First-principles data

CLiNaO3 in C2/m / PBE (remark: doubtful: the cell and its end members may not have kept one structure) / ΔE_mix vs. C2/m Na2CO3 and C2/m Li2CO3 50.04 meV atom⁻¹